crystal & space group & functional & result \\
\hline
IrYH6 & #166 & HSE & calculated energy gap 2.86 eV \\
ZnAu6Cu5 & #10 & r²SCAN & ρλ along the worst axis 9.36 ×10⁻¹⁶ Ω m² \\
Sr3SeO6 & #148 & r2SCAN shifted to the HSE06 gap & long-wavelength refractive index 1.84; electronic contribution to the dielectric constant 3.39; refractive index at 589 nm 1.87; optical birefringence (λ → ∞) 0.016; birefringence value (Δn) at λ = 589 nm 0.016; Abbe number 49 \\
PdIrRe6 & #187 & r²SCAN & formation energy per atom -0.16 eV/atom \\
Ca3Na2Br6Cl2 & #166 & r2SCAN+rVV10 & E_above_hull 26 meV per atom; cohesive energy (E_coh) 3.81 eV/atom; mass per unit volume 2.89 g/cc \\
ZnPt4Y2Si3 & #115 & r²SCAN & Si 3p orbital occupancy per atom 3.0; occupied Si 3p band center relative to the Fermi level -4.20 eV \\
SnFe4As12 & #204 & r²SCAN & nearest-neighbour Fe–As distance 2.38 Å; nearest-neighbour Sn–As distance 3.15 Å \\
CuAgLiBr4 & #74 & r2SCAN+U+rVV10 & nearest-neighbour Cu–Br distance 2.43 Å; nearest-neighbour Li–Br distance 2.54 Å; nearest-neighbour Ag–Br distance 2.63 Å \\
Al2ZnZr2 & #12 & r²SCAN & incompressibility 113 GPa \\
Bi2Co2TiHf & #6 & HSE & calculated energy gap 1.17 eV \\
PaRb3S4 & #65 & r2SCAN+rVV10 shifted to the HSE06 gap & long-wavelength refractive index 2.06; electronic contribution to the dielectric constant 4.26; refractive index at 589 nm 2.18; optical birefringence (λ → ∞) 0.190; birefringence value (Δn) at λ = 589 nm 0.234; Abbe number 11 \\
Rb2CrF5 & Pnma & HSE & calculated minimum direct band gap 5.77 eV \\
AuZr2Sc & #99 & r²SCAN & principal EFG component V_zz at the Sc site 0.17 ×10²¹ V/m²; asymmetry parameter of the electric field gradient at Sc 0.00; magnitude of e²qQ/h at the Sc site 0.888 MHz; maximum scandium nuclear quadrupole resonance (NQR) frequency 0.190 MHz \\
AcBa2KS4 & #10 & r2SCAN+rVV10 & mean atoms-in-molecules (AIM) charge on K 0.79 e; mean atoms-in-molecules (AIM) charge on Ba 1.46 e; mean atoms-in-molecules (AIM) charge on Ac 2.07 e; mean atoms-in-molecules (AIM) charge on S -1.44 e \\
RuNi3La2 & #166 & r²SCAN & C_abs/V of a small sphere in water (400–700 nm) 11 μm²/μm³; C_abs/V of a small sphere in water (700–1350 nm) 3.4 μm²/μm³ \\
arsenic(V) chloride (AsCl5) & #59 & r2SCAN + spin-orbit coupling & valence-band spin-splitting energy 0.00 meV; valence-band spin-splitting coefficient α 0.00 eV Å; spin splitting Δ_CB 0.00 meV; spin-splitting parameter α of the conduction band 0.00 eV Å \\
PtIrCo6 & #187 & r²SCAN & absorptive part of the interband relative permittivity at 0.5 eV 53; absorptive part of the interband relative permittivity at 0.75 eV 34; absorptive part of the interband relative permittivity at 1 eV 31; absorptive part of the interband relative permittivity at 1.25 eV 39; absorptive part of the interband relative permittivity at 1.5 eV 45; absorptive part of the interband relative permittivity at 2 eV 39 \\
Zn3Pd2Mg4 & #164 & r²SCAN & absorptive part of the interband relative permittivity at 0.5 eV 80; absorptive part of the interband relative permittivity at 0.75 eV 31; absorptive part of the interband relative permittivity at 1 eV 16; absorptive part of the interband relative permittivity at 1.25 eV 12; absorptive part of the interband relative permittivity at 1.5 eV 9.1; absorptive part of the interband relative permittivity at 2 eV 24 \\
Ba12Cl5F19 & #189 & r2SCAN shifted to the HSE06 gap & long-wavelength refractive index 1.62; electronic contribution to the dielectric constant 2.62; refractive index at 589 nm 1.63; optical birefringence (λ → ∞) 0.006; birefringence value (Δn) at λ = 589 nm 0.006; Abbe number 68 \\
Ir5Ga3 & Cmmm & r²SCAN & absorptive part of the interband relative permittivity at 0.5 eV 115; absorptive part of the interband relative permittivity at 0.75 eV 55; absorptive part of the interband relative permittivity at 1 eV 39; absorptive part of the interband relative permittivity at 1.25 eV 37; absorptive part of the interband relative permittivity at 1.5 eV 25; absorptive part of the interband relative permittivity at 2 eV 20 \\
Cr3La2O12 & #70 & r²SCAN & ratio of bulk modulus to shear modulus 3.15; longitudinal sound velocity 4.77 km/s; S-wave velocity V_S 2.25 km/s; average speed of sound 2.53 km/s; Debye temp. 301 K; amorphous limit of the lattice thermal conductivity 0.82 W/(m K) \\
TlYHgF6 & P312 & r²SCAN & E_above_hull 124 meV per atom; cohesive energy (E_coh) 4.17 eV/atom; mass per unit volume 5.67 g/cc; formation energy per atom including spin-orbit coupling -2.818 eV/atom \\
AuBaTeF & #129 & r2SCAN+rVV10 & pressure coefficient of the band gap dE_g/dP -37.8 meV/GPa; calculated dE_g/d ln V 1.97 eV; calculated direct band gap deformation potential ∂E_g,dir/∂ln V 1.97 eV; incompressibility K 52.0 GPa \\
VTl2NaCl6 & #12 & r2SCAN+U+rVV10 shifted to the HSE06 gap & principal refractive index at 589 nm (axis inclined 14° to c) 1.87; index of refraction at 589 nm along a principal axis tilted 15° from a 1.92; index of refraction along b at a wavelength of 589 nm 1.93 \\